DFT results

PBEsol predicts that Mg2STe (space group R-3m) (remark: without LO-TO splitting) has an ω_max(Γ) of 321 cm^-1.
PBEsol predicts that La2BiO2 (space group I4/mmm) (under +2.25% shear between [001] and [100]) (remark: without LO-TO splitting) has an ω_max(Γ) of 435 cm^-1.
PBEsol gives Ti2AgAl3 (space group Cmmm) (ε_biax = +0.75% in the (010) plane) (remark: without LO-TO splitting) an ω_max(Γ) of 330 cm^-1.
PBEsol gives CuAlTe2 (space group I-42d) (at 0.5 GPa) (remark: without LO-TO splitting) an ω_max(Γ) of 320 cm^-1.
HSE06 gives H4SnNBr3 (space group R3) (remark: without LO-TO splitting) an ω_max(Γ) of 3457 cm^-1.
r2SCAN gives Zn4InGaO7 (space group P63/mmc) (+2.4% biaxial strain in (0001), no Poisson relaxation) (remark: without LO-TO splitting) an ω_max(Γ) of 603 cm^-1.
HSE06 predicts that LiAg2SbS4 (space group I-4) ([110] axis strained uniaxially by +1%) (remark: without LO-TO splitting) has an ω_max(Γ) of 366 cm^-1.
PBEsol predicts that famatinite-type Cu3SbSe4 (remark: without LO-TO splitting) has an ω_max(Γ) of 208 cm^-1.